Computed values

With r²SCAN, we obtain for a rock-salt palladium hydride(331) slab (half a plane of H termination above Pd) a direction-averaged surface stress (tensile positive) of 1.1 N/m. With r²SCAN, we obtain for a U$_{3}$Si$_{2}$C$_{2}$(001) slab (I4/mmm, no. 139) (U termination above Si, U and C and, on the other side, Si termination above U and C) a γ$_{avg}$ of 1.83 J m-2 and an average tensile surface stress (τ$_{11}$ + τ$_{22}$)/2 of 1.4 N/m. Calculations on a vacancy on the Ge sublattice in LaInGeS$_{4}$ (P2$_{1}$, no. 4) (in the growth that favours it most) with r2SCAN+rVV10 with HSE06 band edges yield a formation energy E$_{f}$ of the defect with charge +3 for a Fermi level at the top of the valence band of 1.41 eV, a formation energy E$_{f}$ of the defect with charge +2 for a Fermi level at the top of the valence band of 1.40 eV, a formation energy E$_{f}$ of the defect with charge +1 for a Fermi level at the top of the valence band of 1.44 eV, a formation energy E$_{f}$ of the defect with charge -1 for a Fermi level at the top of the valence band of 1.96 eV, a formation energy E$_{f}$ of the defect with charge -2 for a Fermi level at the top of the valence band of 2.52 eV and a formation energy E$_{f}$ of the defect with charge -3 for a Fermi level at the top of the valence band of 5.38 eV. With r2SCAN+U, we obtain for a ScMoF$_{6}$(110) slab (Fm-3m, no. 225) (half a plane of F termination above ScMoF$_{2}$, from the bulk band edges) an ionisation energy of 8.12 eV.